Au2MnGeS4 [I-4] / r²SCAN+rVV10 / calculated band gap: 0.6 eV
V5Sn [Cmmm] / PET-OMat-S (machine-learned potential) / volume: 15 Å³ per atom
CsCl-type RuAl, uniaxially strained by -2.4% along [001] / PET-OMAD-S (machine-learned potential) / energy relative to the unstrained cell: 4.762 meV/atom / uniaxial stress, positive in tension: -4.967 GPa
Ti2In [P6_3/mmc] / DFT (r2SCAN) / density: 6.323 g/cm³ / mean distance to the nearest neighbour: 2.772 Å / lattice constant a: 4.736 Å / lattice constant c: 5.693 Å / mean distance from the In site to its 11 nearest neighbours: 2.945 Å